Ir$_{2}$PtNiSi$_{4}$ (#38) was studied in DFT-r2SCAN, where its ρ equals 11.75 g/cm^3, its mean NN distance equals 2.388 Å, its a equals 3.565 Å, its lattice constant c equals 10.02 Å and its mean distance between the iridium site and the 11 closest atoms equals 2.687 Å.

Within DFT-r2SCAN, Ge$_{2}$Si$_{5}$C (#156) is found to have a V/N of 18.1 Å³ per atom.

Gd3RuO7 (Cmcm) (-0.75% biaxial strain in the (010) plane) was studied in DFT-PBEsol, where its largest O–ligand distance in the first coordination shell equals 2.305 Å and its strain component in the direction normal to (010) equals 0.714 %.

Within DFT-HSE06, ZrTiV$_{3}$Pt (#160) is found to have a V/N of 15.6 Å³ per atom.

UNiAs$_{2}$ (#129) was studied in DFT-PBEsol (remark: not the ground state), where its net magnetic moment μ equals 0.32 μB/atom.

Within PET-OMat-S+D3(BJ) (machine-learned potential), Ti2Fe2Rh2GaAl (P-4m2) (+4.5% shear strain between [100] and [001]) is found to have a strain-induced change in total energy of 9.655 meV per atom and a τ$_{shear}$ of 5.353 GPa.

Within TM, Rb2UBr6 (Fm-3m) (remark: doubtful) is found to have a calculated band gap of 0.00 eV.

LaAlP$_{2}$O$_{6}$ (#166) (pressure: 15 GPa) was studied in DFT-HSE06, where its calculated band gap equals 4.35 eV.